Within B3LYP-D4/C-PCM with no outer waters, aqueous-phase [Ce(C2H5O7P2)(H2O)6] (dodecahedral, doublet, ligand bound by 2 phosphoryl O, protonated at alcohol O and phosphoryl O; ligand, in any protonation state: 1-hydroxyethane-1,1-diphosphonate) is found to have a largest harmonic wavenumber of 3840 cm^-1. Within B3LYP-D4/C-PCM with no outer waters, aqueous [Cu(C2H4NO2)(H2O)] (distorted T-shaped, singlet, ligand bound by 1 O on N and 1 carbonyl O, protonated at amide N; ligand, in any protonation state: acetohydroxamate) is found to have a largest harmonic wavenumber of 3814 cm^-1. [Rh(C2H3O2)(H2O)5]²⁺(aq) (octahedral, singlet, ligand bound by 1 carboxyl O; ligand, in any protonation state: acetate) was studied in B3LYP-D4/C-PCM with no outer waters, where its largest harmonic wavenumber equals 3772 cm^-1. Within B3LYP-D4/C-PCM with no outer waters, aqueous [Mo(HPO4)(H2O)5]⁺ (octahedral, quartet, ligand bound by 1 phosphoryl O, protonated at phosphoryl O; ligand, in any protonation state: phosphate) is found to have a largest harmonic wavenumber of 3798 cm^-1. aqueous-phase [Hf(C4H5NO4)(OH)2(H2O)3] (dodecahedral, singlet, ligand bound by 1 amine N and 2 carboxyl O; ligand, in any protonation state: iminodiacetate) was studied in B3LYP-D4/C-PCM with no outer waters, where its largest harmonic wavenumber equals 3835 cm^-1. Within B3LYP-D4/C-PCM with no outer waters, aqueous-phase [Ga(C6H6NO6)(H2O)2] (octahedral, singlet, ligand bound by 1 amine N and 3 carboxyl O; ligand, in any protonation state: nitrilotriacetate) is found to have a largest harmonic wavenumber of 3808 cm^-1. [Pt(C3H3O4)(H2O)3]+ in aqueous media (square planar, singlet, ligand bound by 1 carboxyl O, protonated at carboxyl O; ligand, in any protonation state: malonate) was studied in B3LYP-D4/C-PCM with no outer waters, where its largest harmonic wavenumber equals 3765 cm^-1. Within B3LYP-D4/C-PCM with no outer waters, the monoanion [Ge(C2H2O3)(OH)3]⁻ in water solution (trigonal bipyramidal, singlet, ligand bound by 1 alcohol O and 1 carboxyl O; ligand, in any protonation state: glycolate) is found to have a largest harmonic wavenumber of 3806 cm^-1. Within B3LYP-D4/C-PCM with no outer waters, aqueous [Hf(C2H4NO2)2(OH)3]⁻ (pentagonal bipyramidal, singlet, ligand bound by 2 amine N and 2 carboxyl O; ligand, in any protonation state: glycinate) is found to have a largest harmonic wavenumber of 3850 cm^-1. aqueous [Cu(NH3)4(H2O)]³⁺ (square pyramidal, singlet) was studied in B3LYP-D4/C-PCM with no outer waters, where its largest harmonic wavenumber equals 3835 cm^-1. aqueous [Rh(NO3)(H2O)5]²⁺ (octahedral, singlet, ligand bound by 1 O; ligand, in any protonation state: nitrate) was studied in B3LYP-D4/C-PCM with no outer waters, where its largest harmonic wavenumber equals 3759 cm^-1. Within B3LYP-D4/C-PCM with no outer waters, the monoanion [Zn(CH2N5)2(OH)(H2O)]⁻ in water solution (distorted tetrahedral, singlet, ligand bound by 2 ring N; ligand, in any protonation state: 5-aminotetrazolate) is found to have a largest harmonic wavenumber of 3821 cm^-1. [Rh(NH3)4(H2O)2]³⁺(aq) (octahedral, singlet) was studied in B3LYP-D4/C-PCM with no outer waters, where its largest harmonic wavenumber equals 3789 cm^-1. Within B3LYP-D4/C-PCM with no outer waters, the aqueous [Hg(SO4)2(H2O)4]²⁻ ion (octahedral, singlet, ligand bound by 2 sulfuryl O; ligand, in any protonation state: sulfate) is found to have a largest harmonic wavenumber of 3802 cm^-1. the aqueous [Cu(C2H3O2)3]²⁻ ion (distorted T-shaped, singlet, ligand bound by 3 carboxyl O; ligand, in any protonation state: acetate) was studied in B3LYP-D4/C-PCM with no outer waters, where its largest harmonic wavenumber equals 3155 cm^-1. Within B3LYP-D4/C-PCM with no outer waters, aqueous [FeBr2(H2O)4]⁺ (octahedral, sextet) is found to have a largest harmonic wavenumber of 3808 cm^-1. Within B3LYP-D4/C-PCM with no outer waters, the aqueous [Ag(C2O4)(OH)]²⁻ ion (linear, singlet, ligand bound by 1 carboxyl O; ligand, in any protonation state: oxalate) is found to have a largest harmonic wavenumber of 3799 cm^-1. Within B3LYP-D4/C-PCM with no outer waters, aqueous-phase [Ta(C6H12NO3)(OH)2] (distorted octahedral, singlet, ligand bound by 3 alcohol O and 1 amine N; ligand, in any protonation state: triethanolamine) is found to have a largest harmonic wavenumber of 3817 cm^-1. aqueous [Rh(C3H4N2)(H2O)5]³⁺ (octahedral, singlet, ligand bound by 1 ring N, protonated at ring N; ligand, in any protonation state: imidazole) was studied in B3LYP-D4/C-PCM with no outer waters, where its largest harmonic wavenumber equals 3775 cm^-1.